Simulation summary

With PBEsol, we obtain for a 5-atom Ir cluster on Cu(100) (lowest form found, unreacted with the surface) (remark: the same calculation in r2SCAN+rVV10 missed its lab check; a larger cell may hold a lower, longer shape; rests on an intact structure that is metastable against reacting with the surface) a fragmentation energy into adsorbed clusters of 3 and 2 atoms of 1.68 eV.